Ca2Al4Se3S5 [P1]; HISS (remark: doubtful: it includes the strain energy of another functional's geometry); ΔH$_{mix}$ relative to CaAl$_{2}$Se$_{4}$ (Cccm) and CaAl$_{2}$S$_{4}$ (Cccm): 9.331 meV atom⁻¹
rhombohedral YFeO$_{3}$ (yttrium orthoferrite) [R$\bar{3}$c, rhombohedral]; HSE; net magnetization: 1.00 μB per atom